DFT results

L21 ScAg2In; r2SCAN; unscreened plasma energy of free electrons 4.65 eV; lowest plasmon 11.46 eV; plasmonic quality −ε1/ε2 at 633 nm 0.18; sunlight absorbed by an opaque piece 47 %; daylight through a 10 nm film 36 %; mean interband ε2 from 800 to 2500 nm 18
orthorhombic Cu3Te2S in Cmcm; r2SCAN; plasma frequency 3.02 eV; rms Fermi velocity 4.87 ×10⁵ m/s; resistivity times mean free path 27.2 ×10⁻¹⁶ Ω m²; lowest plasma frequency 1.65 eV; highest plasma frequency 4.04 eV; resistivity times mean free path along best axis 15.7 ×10⁻¹⁶ Ω m²
monoclinic BaAg2ZnF6 in P21/c; r²SCAN shifted to the HSE06 gap; onset of direct absorption at 1 per μm 4.68 eV; computed onset above band gap 0.78 eV; onset of direct absorption at 10 per μm 6.67 eV; direct absorption at 589 nm 0.00 per μm; efficiency of an ideal solar cell 0.5 μm thick by direct absorption 0.0 %
Sr5(AsO4)3Cl in P63/m; r2SCAN; mean Bader charge (Sr) 1.67 e; mean Bader charge (As) 2.79 e; mean Bader charge (O) -1.32 e; mean Bader charge (Cl) -0.84 e
Rb5TlF6 in C2/m; r2SCAN; mean Bader charge (Rb) 0.88 e; mean Bader charge (Tl) 0.82 e; mean Bader charge (F) -0.87 e
tetragonal NaYTe4O10 in P42/nbc; r²SCAN shifted to the HSE06 gap; onset of direct absorption at 1 per μm 4.54 eV; computed onset above band gap 0.04 eV; onset of direct absorption at 10 per μm 5.10 eV; direct absorption at 589 nm 0.00 per μm; efficiency of an ideal solar cell 0.5 μm thick by direct absorption 0.0 %
monoclinic Sr5Ag2F12 in C2/m; r2SCAN; electron density of states mass 0.70 m_e; effective density of conduction states at 300 K 1.5e+19 per cm³; distance to the next conduction band 2.23 eV; hole mass 22 m_e; hole density of states mass 14 m_e; effective density of valence states at 300 K 1.4e+21 per cm³
tetragonal CuZn2GeSe4 in I-42m; r2SCAN; permittivity at 633 nm (ε1) 7.5; permittivity at 633 nm (ε2) 4.2
langbeinite-type Rb2Cd2Be3F12; r2SCAN; electrons per atom (filled shells, Rb 4p) 6.0; band centre from the valence band top (filled shells, Rb 4p) -6.84 eV; electrons per atom (filled shells, Cd 4d) 10; band centre from the valence band top (filled shells, Cd 4d) -4.24 eV; electrons per atom (filled shells, F 2p) 5.7; band centre from the valence band top (filled shells, F 2p) -1.54 eV
CuBr2 in C2/m; r²SCAN+rVV10; distance to the next valence band of its spin 0.09 eV
La2GeSe in P4/mmm; r²SCAN+rVV10; unscreened plasma energy of free electrons 2.30 eV; least unscreened plasma energy over polarisations 2.16 eV; lowest plasmon 12.29 eV; sunlight absorbed by an opaque piece 60 %; daylight through a 10 nm film 48 %; width of hyperbolic range 0.00 eV
orthorhombic Sr4As3 in Pbam; r²SCAN+rVV10; bulk modulus 39 GPa